First-principles data

Compound & Symmetry & System & Theory & Ideal tensile strength [GPa] & Tensile strain at the peak stress [%] \\
\hline
trivanadium heptoxide (V₃O₇) & C2/m, No. 12 & along: 1 0 10 & r2SCAN meta-GGA & 2.8 & 5 \\